Calculated properties

W3Mo5N8 [P3m1, No. 156], +2.4% [0001] uniaxial strain / PBEsol / electronic density of states near the Fermi level (within about 0.4 eV): 0.394 states/eV per atom / strain energy: 11.65 meV atom⁻¹ / uniaxial stress (tension positive): 15.93 GPa
Ta3NbS8, two-dimensional (2D) nanosheet, biaxial strain ε∥ = +3% / PBEsol / mean distance to the closest neighbouring atom: 2.480 Å / out-of-plane distance between the outermost atoms: 3.075 Å / shortest center-to-vertex distance in the S coordination polyhedron: 2.472 Å / longest S bond length in the first coordination shell: 2.508 Å